First-principles data

Within Boltzmann equation in r2SCAN, with Ti's mass set to 88.9, half-Heusler TiPdSn (temperature: 300, mass of: Ti, mass: 88.9) is found to have a relative coherence contribution to the lattice thermal conductivity at 300 K (BTE, r2SCAN, one element's mass changed) of 0.64 %, a r2SCAN BTE 4ph share of heat-carrying phonon scattering at T = 300 K with mass substitution on one element of 4.2 %, a κ-weighted median phonon MFP at 300 K with mass substitution on one element (Boltzmann transport, r2SCAN meta-GGA) of 79.0 nm, an a-axis lattice thermal conductivity κ<sub>lat</sub> at 300 K with mass substitution on one element (r2SCAN, phonon BTE) of 12.46 W m⁻¹ K⁻¹, a b-axis lattice thermal conductivity at 300 K (BTE, r2SCAN) with the atomic mass of one element changed of 12.46 W m⁻¹ K⁻¹ and a κ<sub>ph</sub> ∥ c (300 K, phonon BTE, DFT-r2SCAN, modified mass for one element) of 12.46 W m⁻¹ K⁻¹. Mg4ZnSe5 [R3m] (temperature: 300, grain: 20, mass of: Zn, mass: 112.4) was studied in Boltzmann equation in r2SCAN+rVV10, with Zn's mass set to 112.4, where its relative coherence contribution to the lattice thermal conductivity at 300 K (BTE, r2SCAN, one element's mass changed) equals 1.06 %, its r2SCAN BTE 4ph share of heat-carrying phonon scattering at T = 300 K with mass substitution on one element equals 15.1 %, its κ-weighted median phonon MFP at 300 K with mass substitution on one element (Boltzmann transport, r2SCAN meta-GGA) equals 61.2 nm, its a-axis lattice thermal conductivity κ<sub>lat</sub> at 300 K with mass substitution on one element (r2SCAN, phonon BTE) equals 11.90 W m⁻¹ K⁻¹, its b-axis lattice thermal conductivity at 300 K (BTE, r2SCAN) with the atomic mass of one element changed equals 11.90 W m⁻¹ K⁻¹ and its κ<sub>ph</sub> ∥ c (300 K, phonon BTE, DFT-r2SCAN, modified mass for one element) equals 6.31 W m⁻¹ K⁻¹. Cu<sub>2</sub>Al<sub>2</sub>TeSe<sub>3</sub> [C2] (temperature: 300, mass of: Al, mass: 69.0) was studied in Boltzmann equation in r2SCAN+rVV10, with Al's mass set to 69, where its relative coherence contribution to the lattice thermal conductivity at 300 K (BTE, r2SCAN, one element's mass changed) equals 1.37 %, its r2SCAN BTE 4ph share of heat-carrying phonon scattering at T = 300 K with mass substitution on one element equals 14.7 %, its κ-weighted median phonon MFP at 300 K with mass substitution on one element (Boltzmann transport, r2SCAN meta-GGA) equals 198.9 nm, its a-axis lattice thermal conductivity κ<sub>lat</sub> at 300 K with mass substitution on one element (r2SCAN, phonon BTE) equals 7.35 W m⁻¹ K⁻¹, its b-axis lattice thermal conductivity at 300 K (BTE, r2SCAN) with the atomic mass of one element changed equals 6.50 W m⁻¹ K⁻¹ and its κ<sub>ph</sub> ∥ c (300 K, phonon BTE, DFT-r2SCAN, modified mass for one element) equals 6.97 W m⁻¹ K⁻¹. Ga<sub>2</sub>Si<sub>2</sub>O<sub>7</sub> [C2/c] (temperature: 300, mass of: O, mass: 64.0) was studied in Boltzmann equation in r2SCAN, with O's mass set to 64, where its relative coherence contribution to the lattice thermal conductivity at 300 K (BTE, r2SCAN, one element's mass changed) equals 6.10 %, its r2SCAN BTE 4ph share of heat-carrying phonon scattering at T = 300 K with mass substitution on one element equals 11.4 %, its κ-weighted median phonon MFP at 300 K with mass substitution on one element (Boltzmann transport, r2SCAN meta-GGA) equals 80.8 nm, its a-axis lattice thermal conductivity κ<sub>lat</sub> at 300 K with mass substitution on one element (r2SCAN, phonon BTE) equals 6.08 W m⁻¹ K⁻¹, its b-axis lattice thermal conductivity at 300 K (BTE, r2SCAN) with the atomic mass of one element changed equals 6.26 W m⁻¹ K⁻¹ and its κ<sub>ph</sub> ∥ c (300 K, phonon BTE, DFT-r2SCAN, modified mass for one element) equals 8.00 W m⁻¹ K⁻¹. Hf<sub>3</sub>SnO<sub>8</sub> [P2] (temperature: 300, grain: 20, mass of: Hf, mass: 47.9) was studied in Boltzmann equation in r2SCAN, with Hf's mass set to 47.9, where its relative coherence contribution to the lattice thermal conductivity at 300 K (BTE, r2SCAN, one element's mass changed) equals 3.49 %, its r2SCAN BTE 4ph share of heat-carrying phonon scattering at T = 300 K with mass substitution on one element equals 2.5 %, its κ-weighted median phonon MFP at 300 K with mass substitution on one element (Boltzmann transport, r2SCAN meta-GGA) equals 48.1 nm, its a-axis lattice thermal conductivity κ<sub>lat</sub> at 300 K with mass substitution on one element (r2SCAN, phonon BTE) equals 13.44 W m⁻¹ K⁻¹, its b-axis lattice thermal conductivity at 300 K (BTE, r2SCAN) with the atomic mass of one element changed equals 9.87 W m⁻¹ K⁻¹ and its κ<sub>ph</sub> ∥ c (300 K, phonon BTE, DFT-r2SCAN, modified mass for one element) equals 13.20 W m⁻¹ K⁻¹. Within Boltzmann equation in r2SCAN, with S's mass set to 16, Ca<sub>6</sub>HfS<sub>8</sub> [Fm-3m] (temperature: 300, grain: 20, mass of: S, mass: 16.0) is found to have a relative coherence contribution to the lattice thermal conductivity at 300 K (BTE, r2SCAN, one element's mass changed) of 4.68 %, a r2SCAN BTE 4ph share of heat-carrying phonon scattering at T = 300 K with mass substitution on one element of 4.5 %, a κ-weighted median phonon MFP at 300 K with mass substitution on one element (Boltzmann transport, r2SCAN meta-GGA) of 66.7 nm, an a-axis lattice thermal conductivity κ<sub>lat</sub> at 300 K with mass substitution on one element (r2SCAN, phonon BTE) of 5.73 W m⁻¹ K⁻¹, a b-axis lattice thermal conductivity at 300 K (BTE, r2SCAN) with the atomic mass of one element changed of 5.73 W m⁻¹ K⁻¹ and a κ<sub>ph</sub> ∥ c (300 K, phonon BTE, DFT-r2SCAN, modified mass for one element) of 5.73 W m⁻¹ K⁻¹. Within Boltzmann equation in r2SCAN, with Mg's mass set to 65.4, magnesium metaphosphate [C2/c] (temperature: 300, mass of: Mg, mass: 65.4) is found to have a relative coherence contribution to the lattice thermal conductivity at 300 K (BTE, r2SCAN, one element's mass changed) of 4.61 %, a r2SCAN BTE 4ph share of heat-carrying phonon scattering at T = 300 K with mass substitution on one element of 14.5 %, a κ-weighted median phonon MFP at 300 K with mass substitution on one element (Boltzmann transport, r2SCAN meta-GGA) of 13.6 nm, an a-axis lattice thermal conductivity κ<sub>lat</sub> at 300 K with mass substitution on one element (r2SCAN, phonon BTE) of 4.79 W m⁻¹ K⁻¹, a b-axis lattice thermal conductivity at 300 K (BTE, r2SCAN) with the atomic mass of one element changed of 4.81 W m⁻¹ K⁻¹ and a κ<sub>ph</sub> ∥ c (300 K, phonon BTE, DFT-r2SCAN, modified mass for one element) of 11.42 W m⁻¹ K⁻¹. CdBeS<sub>2</sub> [I-42d] (temperature: 300, mass of: Cd, mass: 200.6) was studied in Boltzmann equation in r2SCAN, with Cd's mass set to 200.6, where its relative coherence contribution to the lattice thermal conductivity at 300 K (BTE, r2SCAN, one element's mass changed) equals 1.81 %, its r2SCAN BTE 4ph share of heat-carrying phonon scattering at T = 300 K with mass substitution on one element equals 9.6 %, its κ-weighted median phonon MFP at 300 K with mass substitution on one element (Boltzmann transport, r2SCAN meta-GGA) equals 213.3 nm, its a-axis lattice thermal conductivity κ<sub>lat</sub> at 300 K with mass substitution on one element (r2SCAN, phonon BTE) equals 8.19 W m⁻¹ K⁻¹, its b-axis lattice thermal conductivity at 300 K (BTE, r2SCAN) with the atomic mass of one element changed equals 8.19 W m⁻¹ K⁻¹ and its κ<sub>ph</sub> ∥ c (300 K, phonon BTE, DFT-r2SCAN, modified mass for one element) equals 5.86 W m⁻¹ K⁻¹. Within Boltzmann equation in r2SCAN, with Ba's mass set to 300, Ba<sub>2</sub>Y<sub>2</sub>O<sub>5</sub> [Pbam] (temperature: 300, mass of: Ba, mass: 300.0) is found to have a relative coherence contribution to the lattice thermal conductivity at 300 K (BTE, r2SCAN, one element's mass changed) of 12.80 %, a r2SCAN BTE 4ph share of heat-carrying phonon scattering at T = 300 K with mass substitution on one element of 9.8 %, a κ-weighted median phonon MFP at 300 K with mass substitution on one element (Boltzmann transport, r2SCAN meta-GGA) of 36.9 nm, an a-axis lattice thermal conductivity κ<sub>lat</sub> at 300 K with mass substitution on one element (r2SCAN, phonon BTE) of 2.65 W m⁻¹ K⁻¹, a b-axis lattice thermal conductivity at 300 K (BTE, r2SCAN) with the atomic mass of one element changed of 2.23 W m⁻¹ K⁻¹ and a κ<sub>ph</sub> ∥ c (300 K, phonon BTE, DFT-r2SCAN, modified mass for one element) of 2.72 W m⁻¹ K⁻¹. Within Boltzmann equation in r2SCAN, with P's mass set to 74.9, BeZnSi<sub>2</sub>P<sub>4</sub> [I-4] (temperature: 300, grain: 20, mass of: P, mass: 74.9) is found to have a relative coherence contribution to the lattice thermal conductivity at 300 K (BTE, r2SCAN, one element's mass changed) of 0.13 %, a r2SCAN BTE 4ph share of heat-carrying phonon scattering at T = 300 K with mass substitution on one element of 6.0 %, a κ-weighted median phonon MFP at 300 K with mass substitution on one element (Boltzmann transport, r2SCAN meta-GGA) of 466.5 nm, an a-axis lattice thermal conductivity κ<sub>lat</sub> at 300 K with mass substitution on one element (r2SCAN, phonon BTE) of 49.73 W m⁻¹ K⁻¹, a b-axis lattice thermal conductivity at 300 K (BTE, r2SCAN) with the atomic mass of one element changed of 49.73 W m⁻¹ K⁻¹ and a κ<sub>ph</sub> ∥ c (300 K, phonon BTE, DFT-r2SCAN, modified mass for one element) of 47.61 W m⁻¹ K⁻¹. Mg<sub>4</sub>Te<sub>3</sub>Se [P-4m2] (temperature: 300, mass of: Se, mass: 127.6) was studied in Boltzmann equation in r2SCAN+rVV10, with Se's mass set to 127.6, where its relative coherence contribution to the lattice thermal conductivity at 300 K (BTE, r2SCAN, one element's mass changed) equals 1.00 %, its r2SCAN BTE 4ph share of heat-carrying phonon scattering at T = 300 K with mass substitution on one element equals 16.0 %, its κ-weighted median phonon MFP at 300 K with mass substitution on one element (Boltzmann transport, r2SCAN meta-GGA) equals 96.9 nm, its a-axis lattice thermal conductivity κ<sub>lat</sub> at 300 K with mass substitution on one element (r2SCAN, phonon BTE) equals 12.35 W m⁻¹ K⁻¹, its b-axis lattice thermal conductivity at 300 K (BTE, r2SCAN) with the atomic mass of one element changed equals 12.35 W m⁻¹ K⁻¹ and its κ<sub>ph</sub> ∥ c (300 K, phonon BTE, DFT-r2SCAN, modified mass for one element) equals 10.41 W m⁻¹ K⁻¹. Within Boltzmann equation in r2SCAN+rVV10, with S's mass set to 127.6, As2Te2S [P21/c] (temperature: 300, mass of: S, mass: 127.6) is found to have a relative coherence contribution to the lattice thermal conductivity at 300 K (BTE, r2SCAN, one element's mass changed) of 3.60 %, a r2SCAN BTE 4ph share of heat-carrying phonon scattering at T = 300 K with mass substitution on one element of 9.1 %, a κ-weighted median phonon MFP at 300 K with mass substitution on one element (Boltzmann transport, r2SCAN meta-GGA) of 25.2 nm, an a-axis lattice thermal conductivity κ<sub>lat</sub> at 300 K with mass substitution on one element (r2SCAN, phonon BTE) of 1.77 W m⁻¹ K⁻¹, a b-axis lattice thermal conductivity at 300 K (BTE, r2SCAN) with the atomic mass of one element changed of 0.75 W m⁻¹ K⁻¹ and a κ<sub>ph</sub> ∥ c (300 K, phonon BTE, DFT-r2SCAN, modified mass for one element) of 2.58 W m⁻¹ K⁻¹.